{"compound": "MgPb2S2Se", "space_group": "P3m1", "system": "(11-20) surface, 4.1 Å film", "method": "r2SCAN+rVV10", "electron affinity [eV]": 2.68}
{"compound": "PtPdIn", "space_group": "C2/m", "system": "(010) surface, 6.2 Å film", "method": "BLYP", "remark": "doubtful: it includes the strain energy of another functional's geometry", "surface energy [J/m²]": 0.76}
{"compound": "Fe₃Si(0001) surface", "space_group": "P6₃/mmc", "system": "4.1 Å film", "method": "DFT (PBEsol)", "net magnetic moment [μB per atom]": 1.38}
{"compound": "Y₆Ru₅Ag(001) surface", "space_group": "Immm", "system": "7.2 Å film", "method": "DFT (PBEsol)", "density of states within about 0.2 eV of the Fermi level [states/eV per atom]": 1.196}
{"compound": "MgZn₃Se₃Te(11-20) surface", "space_group": "R3m", "system": "10.3 Å film", "method": "HISS+SOC", "ionization potential [eV]": 6.11}
{"compound": "MnAu₂Zn(110) surface", "space_group": "Fm-3m", "system": "8.9 Å film", "method": "r2SCAN+rVV10", "surface energy [J/m²]": 1.32}
{"compound": "Pb₂HgS₃(001) surface", "space_group": "C2/m", "system": "12.0 Å film", "method": "HISS+SOC", "calculated band gap [eV]": 1.71}
{"compound": "MgMoN₂", "space_group": "P6₃/mmc", "system": "W_Mo, 1 in 8", "method": "DFT (r2SCAN)", "substitution energy [eV]": -0.08}
{"compound": "LiO(001) surface", "space_group": "Pnma", "system": "15.4 Å film", "method": "SevenNet-l3i5 (machine-learned potential)", "surface energy [J/m²]": 0.58}
{"compound": "Rh₂CuAl₈", "space_group": "C2/m", "method": "DFT (LDA)", "remark": "doubtful: it includes the strain energy of another functional's geometry", "formation energy [eV per atom]": -0.47}
{"compound": "TiFeIrGa(110) surface", "space_group": "F-43m", "system": "8.4 Å film", "method": "vdW-DF2", "density of states within about 0.2 eV of the Fermi level [states/eV per atom]": 0.677, "spin polarisation near the Fermi level [%]": -38.07, "largest spin moment on one atom [μB]": 1.689}
{"compound": "NbPt2", "space_group": "I4/mmm", "system": "(110) surface, 11.9 Å film", "method": "r2SCAN+rVV10+SOC", "work function [eV]": 4.95}
{"compound": "NiAuSnSb", "space_group": "P3m1", "system": "Cd_Sn, 1 in 9", "method": "MS-B86bl", "density of states within about 0.4 eV of the Fermi level [states/eV per atom]": 0.449}
{"compound": "InAl₃As₃Sb", "space_group": "P3m1", "method": "hybrid DFT (HSE06)", "lattice constant a [Å]": 4.168, "lattice constant c [Å]": 13.73}
{"compound": "Ta4Ru3Al", "space_group": "P4/mmm", "system": "(110) surface, 8.5 Å film", "method": "PET-OMAD-S (machine-learned potential)", "surface energy [J/m²]": 2.34}
{"compound": "Ba2CoN2", "space_group": "I4/mmm", "system": "(001) surface, 6.3 Å film", "method": "hybrid DFT (HSE06)", "remark": "doubtful", "electron affinity [eV]": 1.03}